DFT results

DFT-HSE06 gives arsenic replacing oxygen in monoclinic hafnia [P21/c, #14] (4-fold Hf-coordinated O site, mean distance 2.20 Å, total magnetic moment 0 μB for q = +3 and 1 μB for q = +2, metastable configuration for q = +2) (remark: it has rearranged away from the named sites; one charge is never the lowest (negative U); the host also self-traps holes; such barriers missed their lab check, and real ones can be far lower) a classical hole capture barrier at charge +2 from the configuration coordinate diagram of 0.71 eV and a Marcus activation energy for hole capture by the defect in charge state +2 of 0.63 eV.

HISS gives tin replacing indium complexed with an oxygen-site vacancy in IGZO [P2/m, #10] (with cation ordering, the In site having 6 O at 2.19 Å on average and the O site 1 Ga + 3 In at 2.15 Å on average, spin moment 0 μB at charge +3 and 1 μB at charge +2, metastable form taken at charge +2) (remark: one charge is never the lowest (negative U); the pair isn't bound at some charges; one vibration describes it poorly; from an extrapolated curve; such barriers missed their lab check, and real ones can be far lower) a classical e⁻ capture barrier (CCD curve crossing, q_initial = +3) of 0.02 eV, an electron capture barrier from Marcus theory (initial charge state +3) of 0.02 eV and a Marcus activation energy for hole capture by the defect in charge state +2 of 0.79 eV.

DFT-HSE06 gives interstitial Ni in wurtzite GaN [P63mc] (net spin 1 μB at charge +1 and 0 μB at charge 0) (remark: from an extrapolated curve; such barriers missed their lab check, and real ones can be far lower) a classical e⁻ capture barrier (CCD curve crossing, q_initial = +1) of 0.00 eV and a classical hole capture barrier at charge 0 from the configuration coordinate diagram of 1.31 eV.

DD-r2SCAN predicts that iron replacing silicon in low quartz (silica) (total magnetic moment 4 μB for q = 0 and 5 μB for q = -1, metastable configuration at q = -1) (remark: the carrier changes its orbital on the way; from an extrapolated curve; such barriers missed their lab check, and real ones can be far lower) has a classical hole capture barrier at charge -1 from the configuration coordinate diagram of 0.90 eV.

DFT-HSE06 gives Cr on Al's site in alpha-Al2O3 [R-3c] (net spin 4 μB at charge -1 and 5 μB at charge -2) (remark: such barriers missed their lab check, and real ones can be far lower) a classical e⁻ capture barrier (CCD curve crossing, q_initial = -1) of 0.33 eV.

HISS predicts that silver replacing gallium in beta-gallium(III) oxide [C2/m, #12] (gallium site having 6 oxygen neighbours, mean distance 2.00 Å, excess of spin-up over spin-down worth 1 μB at charge -1 and 0 μB at charge -2) (remark: the host also self-traps holes; from an extrapolated curve; such barriers missed their lab check, and real ones can be far lower) has a classical hole capture barrier at charge -2 from the configuration coordinate diagram of 1.70 eV.

HISS predicts that iridium replacing silicon in beta-silicon nitride (overall spin moment 1 μB when the defect charge is 0, 2 μB when it is -1) (remark: the spin is unsure; from an extrapolated curve; such barriers missed their lab check, and real ones can be far lower) has a classical hole capture barrier at charge -1 from the configuration coordinate diagram of 1.60 eV.

DD-r2SCAN gives a vacancy of In in zinc-blende InP [F-43m] (net spin 1 μB at charge -2 and 0 μB at charge -3) (remark: the carrier changes its orbital on the way; such barriers missed their lab check, and real ones can be far lower) a classical e⁻ capture barrier (CCD curve crossing, q_initial = -2) of 0.00 eV, an electron capture barrier from Marcus theory (initial charge state -2) of 0.02 eV and a Marcus activation energy for hole capture by the defect in charge state -3 of 0.31 eV.

DFT-r2SCAN predicts that a substitutional arsenic atom complexed with a substitutional selenium atom in silicon (overall spin moment 0 μB when the defect charge is +1, 1 μB when it is 0) (remark: depends on the cell's size; from an extrapolated curve; such barriers missed their lab check, and real ones can be far lower) has a classical e⁻ capture barrier (CCD curve crossing, q_initial = +1) of 0.09 eV.

DFT-r2SCAN predicts that Rh on Si's site in 4H-SiC [P63mc] (on the hexagonal site of Si, net spin 1 μB at charge 0 and 2 μB at charge -1) (remark: from an extrapolated curve; such barriers missed their lab check, and real ones can be far lower) has a classical e⁻ capture barrier (CCD curve crossing, q_initial = 0) of 0.21 eV and a classical hole capture barrier at charge -1 from the configuration coordinate diagram of 2.31 eV.

HISS predicts that tungsten replacing zirconium in monoclinic zirconium dioxide [P21/c, #14] (overall spin moment 0 μB when the defect charge is +2, 1 μB when it is +1) (remark: the host also self-traps holes; such barriers missed their lab check, and real ones can be far lower) has a classical hole capture barrier at charge +1 from the configuration coordinate diagram of 1.58 eV and a Marcus activation energy for hole capture by the defect in charge state +1 of 1.31 eV.

DFT-r2SCAN predicts that an oxygen divacancy in bixbyite indium(III) oxide [Ia-3, #206] (total magnetic moment 1 μB for q = +3 and 0 μB for q = +2, metastable configuration at q = +3) (remark: one charge is never the lowest (negative U); the pair isn't bound at some charges; from an extrapolated curve; such barriers missed their lab check, and real ones can be far lower) has a classical e⁻ capture barrier (CCD curve crossing, q_initial = +3) of 0.20 eV.

DFT-HSE06 predicts that an oxygen-site vacancy in zinc oxide (overall spin moment 1 μB when the defect charge is +1, 0 μB when it is 0) (remark: one charge is never the lowest (negative U); from an extrapolated curve; such barriers missed their lab check, and real ones can be far lower) has a classical e⁻ capture barrier (CCD curve crossing, q_initial = +1) of 0.00 eV.